Simulation summary

With PBE0-D3(BJ)//ωB97X-D3(BJ), we obtain for gaseous TaCl5(PH3) (name: pentachloro(phosphine)tantalum) (remark: not checked against measurements) a VIE of 10.21 eV, an EA_v of 2.03 eV, an adiabatic electron affinity (EA_a) of 2.34 eV and an E(neutral) − E(anion) at the anion's equilibrium geometry of 2.68 eV.
Calculations on gaseous LuH2 (name: lutetium dihydride) with PBE0-D3(BJ)//ωB97X-D3(BJ) (remark: not checked against measurements) yield a VIE of 6.57 eV, an adiabatic ionization energy (AIE) of 6.48 eV, an EA_v of 0.78 eV, an adiabatic electron affinity (EA_a) of 0.85 eV and an E(neutral) − E(anion) at the anion's equilibrium geometry of 0.92 eV.
Calculations on gaseous MgFCl (name: chlorofluoromagnesium) with B2GP-PLYP-D3(BJ)//ωB97X-D3(BJ) yield a VIE of 11.81 eV.
Calculations on gaseous S(OH) (name: hydroxosulfur) with B2GP-PLYP-D3(BJ)//ωB97X-D3(BJ) (remark: not checked against measurements) yield a VIE of 9.55 eV, an adiabatic ionization energy (AIE) of 9.35 eV, an EA_v of 1.26 eV, an adiabatic electron affinity (EA_a) of 1.52 eV and an E(neutral) − E(anion) at the anion's equilibrium geometry of 1.70 eV.